Computed values

DFT-PBE run on rhombohedral Cs2Pb2Br3Cl3 in R-3m, #166, superlattice with a 1 + 1 repeat finished: hole mass (harmonic mean over directions) = 0.143 m_e
DFT-PBE run on ScNbO4 in Cmmm finished: hole mass (harmonic mean over directions) = 2.194 m_e
PET-OMAD-S+D3(BJ) (machine-learned potential) run on monoclinic K4BrClI2 in Cm, #8, superlattice with a 1 + 1 repeat finished: volume = 35.1 Å³ per atom
PET-OMat-S (machine-learned potential) run on zinc-blende InSb in F-43m finished: Vickers hardness (empirical estimate) = 2.474 GPa, longitudinal speed of sound in a polycrystal = 3.320 km/s, transverse speed of sound in a polycrystal = 1.745 km/s, elastic Debye temperature = 175.1 K; vs lab value: Knoop hardness 223 kgf/mm² (zincblende, 300 K), longitudinal speed of sound 3.8 km/s, transverse speed of sound 1.91 km/s (293 K), Debye temperature 200 K (calorimetric, limit at 0 K)
DFT (LDA) run on hexagonal NbCrAlC in P6_3mc, #186 finished: formation energy = -0.35 eV per atom
MACE-MPA-0 (machine-learned potential) run on tetragonal Mg2Zn2SSe2Te in P-42_1m, #113, superlattice with a 2 + 2 repeat finished: bulk modulus = 49 GPa
DFT-PBE run on orthorhombic RbCaYTe3 in Cmcm, #63 finished: formation energy = -1.32 eV per atom
r2SCAN+rVV10 run on VPO3, sheet, two layers, parallel, O over a deeper O (remark: doubtful) finished: largest spin moment on one atom = 2.308 μB